compound  space group  system  theory  remark  result
GaPSe3  #148  -  DFT (LDA)  doubtful: it includes the strain energy of another functional's geometry  formation enthalpy -0.1 eV/atom
Hf3Ni2Si3  #63  -2% (001) biaxial strain  PET-OMat-S (machine-learned potential)  -  strain energy Es 12.46 meV atom⁻¹; average in-plane stress (tensile positive) -6.701 GPa